Calculated properties

## wurtzite ZnO [P6₃mc], potassium on the zinc site, charge 0, spin 1/2, about Cs symmetry, nucleus: Zn with 4 O at 1.96 to 1.99 Å, 3.34 Å from the atom with the most spin, mean of 2 alike
r2SCAN on HSE06 geometries results
remark: the sign means little, as η is near 1
quadrupole coupling constant of ⁶⁷Zn: 3.52 MHz

## w-aluminum nitride, (Zn_Al + V_N) complex, charge -1, spin 1/2, about Cs symmetry, nucleus: Zn with 3 N at 2.03 to 2.09 Å, part of the defect, 2.86 Å from the atom with the most spin
r2SCAN on HSE06 geometries results
quadrupole coupling constant of ⁶⁷Zn: 11.3 MHz
spin density integrated over the atom's Voronoi cell: 0.082 electrons

## monoclinic gallium(III) oxide, (Zn_Ga + Zr_Ga) complex, charge +1, spin 1/2, on the Ga site with 4 O at a mean 1.84 Å and the Ga site with 6 O at a mean 2.00 Å, about C1 symmetry, nucleus: Zn with 4 O at 1.90 to 1.98 Å, part of the defect, 1.98 Å from the atom with the most spin
HSE06 results
quadrupole coupling constant of ⁶⁷Zn: 20.7 MHz
EFG asymmetry parameter η: 0.66
spin density integrated over the atom's Voronoi cell: 0.003 electrons
PAW-sphere s spin population of the atom: -0.003 electrons
local p-channel spin population (PAW-sphere projection): -0.005 electrons
d-orbital spin population in the atom's PAW sphere: 0.010 electrons